DFT results

We ran rev-vdW-DF2 on SiHCl2 adsorbed on Si-terminated tetragonal MoSi2(112) precovered with 8.1 Cl per nm² (1.24 nm² cell) (remark: the surface itself rearranges; the layer rearranges into a lower form than its reference; the layer has a lower arrangement that the search missed; may include a further rebuilding of the surface) and found that its sum of net atomic Bader charges over the adsorbate is 0.03 e, its work-function difference between the surface with and without the adsorbate is 0.08 eV and its maximum harmonic vibrational wavenumber of the adsorbate is 2200 cm^-1. When the reaction ZrCp2Cl2* → ZrCp2Cl* + Cl* on Si-terminated ZrSi2(021) (axes c < a < b) is calculated with harmonic transition-state theory on optB88-vdW//rev-vdW-DF2 (remark: the same calculation in rev-vdW-DF2 missed its lab check on barriers; DFT didn't follow the whole path), the log10 of the forward rate coefficient in s⁻¹ at 200 °C is 9.2, the log10 of the forward rate coefficient in s⁻¹ at 300 °C is 9.8, the log10 of the forward rate coefficient in s⁻¹ at 400 °C is 10.2, the log10 of the reverse rate coefficient in s⁻¹ per surface site at 300 °C, for unit coverages of the reacting species is 7.3 and the base-10 logarithm of the reactive sticking coefficient at 300 °C is 0.0.